We ran r²SCAN on a (001) slab of MgV₅Ru₆ [Immm] (6.3 Å film) and found that its D(E) averaged from about 0.2 eV below to about 0.2 eV above EF is 1.042 states/eV per atom.
When BaLaZn2Si2 [P-3m1] is calculated with r²SCAN+SOC, the D(E) averaged from about 0.2 eV below to about 0.2 eV above EF is 0.522 states/eV per atom.